Computed values

- CaCoTeO5 (#15): r2SCAN+U electric field gradient (EFG) Vzz at calcium nuclei 5.57 ×10²¹ V/m², ηQ(Ca) 0.02, absolute value of eQV_zz/h at the calcium nucleus 5.49 MHz, Ca NQR frequency ν_NQR (highest line) 1.18 MHz, electric field gradient (EFG) Vzz at cobalt nuclei 4.50 ×10²¹ V/m², ηQ(Co) 0.44
- RbNaBeBr4 (P21/m): r2SCAN+rVV10 electric field gradient (EFG) Vzz at rubidium nuclei -2.02 ×10²¹ V/m², ηQ(Rb) 0.93, absolute value of eQV_zz/h at the rubidium nucleus 6.53 MHz, Rb NQR frequency ν_NQR (highest line) 3.71 MHz, electric field gradient (EFG) Vzz at sodium nuclei -0.43 ×10²¹ V/m², ηQ(Na) 0.67
- Sc-Ru-Ga compound ScRuGa (#189): r2SCAN electric field gradient (EFG) Vzz at scandium nuclei -2.19 ×10²¹ V/m², ηQ(Sc) 0.86, absolute value of eQV_zz/h at the scandium nucleus 11.6 MHz, Sc NQR frequency ν_NQR (highest line) 2.30 MHz, electric field gradient (EFG) Vzz at ruthenium nuclei 4.61 ×10²¹ V/m², ηQ(Ru) 0.20
- CaCo(AsO4)F (C2/c): r2SCAN+U electric field gradient (EFG) Vzz at calcium nuclei 5.20 ×10²¹ V/m², ηQ(Ca) 0.38, absolute value of eQV_zz/h at the calcium nucleus 5.13 MHz, Ca NQR frequency ν_NQR (highest line) 1.08 MHz, electric field gradient (EFG) Vzz at cobalt nuclei 9.23 ×10²¹ V/m², ηQ(Co) 0.62
- Sr-Ir-Zn-Sn compound SrIrZnSn2 (#129): r2SCAN electric field gradient (EFG) Vzz at strontium nuclei 4.53 ×10²¹ V/m², ηQ(Sr) 0.00, absolute value of eQV_zz/h at the strontium nucleus 33.4 MHz, Sr NQR frequency ν_NQR (highest line) 5.56 MHz, electric field gradient (EFG) Vzz at zinc nuclei -2.77 ×10²¹ V/m², ηQ(Zn) 0.00
- Ag3TcCl8 (silver technetium chloride) (#21): r2SCAN+rVV10 electric field gradient (EFG) Vzz at technetium nuclei 2.92 ×10²¹ V/m², ηQ(Tc) 0.24, absolute value of eQV_zz/h at the technetium nucleus 9.11 MHz, Tc NQR frequency ν_NQR (highest line) 1.51 MHz
- Y-Ag-Ga compound Y3AgGa2 (#123): r2SCAN electric field gradient (EFG) Vzz at silver nuclei 1.11 ×10²¹ V/m², ηQ(Ag) 0.00, electric field gradient (EFG) Vzz at gallium nuclei -3.53 ×10²¹ V/m², ηQ(Ga) 0.00, absolute value of eQV_zz/h at the gallium nucleus 14.6 MHz, Ga NQR frequency ν_NQR (highest line) 7.31 MHz
- La3Si2O8Cl (C2/c): r2SCAN electric field gradient (EFG) Vzz at silicon nuclei -1.67 ×10²¹ V/m², ηQ(Si) 0.39, electric field gradient (EFG) Vzz at chlorine nuclei -2.80 ×10²¹ V/m², ηQ(Cl) 0.13, absolute value of eQV_zz/h at the chlorine nucleus 5.53 MHz, Cl NQR frequency ν_NQR (highest line) 2.77 MHz